DFT results

| Compound | Space group | System | Functional | Result |
|---|---|---|---|---|
| monoclinic ordered InGa0.5Al0.5O3 | Pm, no. 6 | - | r2SCAN meta-GGA | net moment 0.00 μB/atom |
| Pt3PbH | Pm-3m | - | r²SCAN+rVV10 | density 18.48 g/cm³; cohesive energy 4.68 eV/atom; states at Fermi level 1.126 per eV per atom |
| (21-31) trigonal Ta6N2H surface | P-31m, no. 162 | - | r2SCAN meta-GGA | surface energy 2.50 J/m2 |
| (100) cubic ThRh3B surface | Pm-3m, no. 221 | - | r²SCAN+rVV10 | surface energy 2.30 J/m2 |
| Ca2Ni6In | I41/amd | - | r2SCAN meta-GGA | volume 14.4 Å³/atom |
| tetragonal LuTa7Ru2 | P4/mmm, no. 123 | non-spin-polarized | r2SCAN meta-GGA | volume 17.6 Å³/atom |
| OV⁰ in 3C-SiC at (0, 0, −2)% strain | - | - | ΔSCF r²SCAN with transition dipole from the orbitals | radiative lifetime 29.3 ns |
| (112) monoclinic PdAu5Cd surface | Cm, no. 8 | - | r2SCAN meta-GGA | adsorption energy of whole H2 in r2SCAN -0.16 eV |
| Cu2TiF6 | P-31m | - | r²SCAN+rVV10 | hole mass in the heaviest direction 15.33 mₑ; holes' distance to the next band at their edge 0.02 eV; electrons' least distance to the next band, among the states near their edge 0.00 eV; holes' least distance to the next band, among the states near their edge 0.00 eV |
| Th2Ni7RhP | Amm2 | - | r2SCAN meta-GGA | density 10.44 g/cm³; energy above competing phases 2 meV/atom; cohesive energy 5.45 eV/atom; states at Fermi level 0.52 per eV per atom |
| monoclinic NaEr(PO4)F | C2/m, no. 12 | - | r2SCAN meta-GGA | energy of formation -3.24 eV/atom |
| AcPd2Ga2 | I4/mmm | - | r2SCAN meta-GGA | volume 20.8 Å³/atom |
| HfPdPb | P4mm | - | r²SCAN+rVV10 | volume 21.6 Å³/atom |
| trigonal ordered Cs0.5Li1.5Pt3 | P-31m, no. 162 | - | r2SCAN meta-GGA | net moment 0.00 μB/atom |
| tetragonal YBiV2O8 | I-4m2, no. 119 | - | r2SCAN meta-GGA | volume 13.8 Å³/atom |
| orthorhombic ThVB4 | Cmmm, no. 65 | - | r2SCAN meta-GGA | largest atomic moment 0.99 μB; magnetisation 0.00 T; size of the spin polarisation at Fermi level 0.0 %; lead of parallel spins over the best other order -58 meV per magnetic atom |